| crystal | system | method | remark | energy referenced to oxygen adsorbed on the surface [eV] |
|---|---|---|---|---|
| interstitially dissolved oxygen just under the stepped (211) face of iridium | weakest-bound O at 5.5 atoms/nm² (4/cell), most stable site at 2.15–4.3 Å depth, others still adsorbed | r2SCAN+rVV10 on rescaled rev-vdW-DF2 geometries | the same calculation in rev-vdW-DF2 missed its lab check on pure metals | 3.24 |
| interstitial oxygen just below the rhodium (100) surface | weakest-bound O at 5.2 atoms/nm² (3/cell), most stable site at 2.15–4.3 Å depth, others still adsorbed | RPBE on rescaled rev-vdW-DF2 geometries | the same calculation in rev-vdW-DF2 missed its lab check on pure metals; metastable, as a structure with another adatom moved lies lower | 3.29 |